Simulation summary

Task: estimate the r2SCAN meta-GGA result for the Si(Ge)–C(Ge) center in germanium (at the measured lattice, charge 0, atom: Ge with 1 C at 2.12 Å and 3 Ge at 2.50 to 2.51 Å, 2.1 Å from the defect).
Answer: net Bader charge on Ge in the ground state 0.32 e and Δq_Bader(Ge) relative to the pristine bulk 0.32 e